Simulation summary

N diffusion along the Σ5 (001) twist grain boundary in fcc Cu; RPBE (remark: the same calculation in r2SCAN missed its lab check); relative stability of substitutional N (energy above the lowest-energy N state there): 0.52 eV; interstitial N energy relative to the most stable N site there: 0.00 eV
N diffusion along the bcc Ta Σ5[001](310) STGB; RPBE (remark: the same calculation in r2SCAN missed its lab check); relative stability of substitutional N (energy above the lowest-energy N state there): 1.06 eV; interstitial N energy relative to the most stable N site there: 0.00 eV